{"compound": "LiZnPS₄", "space_group": "I4̄, tetragonal", "system": "neutral Liᵢ defect, 35-site supercell, all Δμ = 0 relative to the elemental phases", "method": "MACE-MPA-0 (machine-learned potential)", "E_form [eV]": -1.7}